Task: estimate the GGA-PBEsol result for Al4GaN4As (I-4m2) (+3% [001] uniaxial strain).
Answer: electronic DOS in a window of about ±0.2 eV centered on the Fermi energy 0.143 states/eV per atom, total energy per atom referenced to zero strain 3.681 meV/atom and σ_uniaxial (tensile > 0) 3.237 GPa

Task: estimate the r2SCAN+D3(BJ) result for Hf2TiTe6 (C2/m).
Answer: electronic DOS in a window of about ±0.2 eV centered on the Fermi energy 0.276 states/eV per atom

Task: estimate the HSE result for Au2In5 (C2/m).
Answer: electronic DOS in a window of about ±0.2 eV centered on the Fermi energy 0.316 states/eV per atom

Task: estimate the HSE result for RuPt4NiSi4 (Amm2) (remark: doubtful).
Answer: electronic DOS in a window of about ±0.2 eV centered on the Fermi energy 0.256 states/eV per atom

Task: estimate the vdW-DF3-opt2 result for PdHgIn4 (P4/mmm).
Answer: electronic DOS in a window of about ±0.2 eV centered on the Fermi energy 0.378 states/eV per atom

Task: estimate the vdW-DF3-opt2 result for RuCuZn2 (P4/mmm).
Answer: electronic DOS in a window of about ±0.2 eV centered on the Fermi energy 0.394 states/eV per atom and average electron speed at the Fermi level 4.539 10⁵ m/s

Q: What does N12 give for LaLiCu2Ni2 (P-3m1)?
A: The electronic DOS in a window of about ±0.2 eV centered on the Fermi energy is 0.494 states/eV per atom.

Q: What does GGA-PBEsol give for Ti3Mo3C4 (P3m1)?
A: The electronic DOS in a window of about ±0.2 eV centered on the Fermi energy is 0.731 states/eV per atom.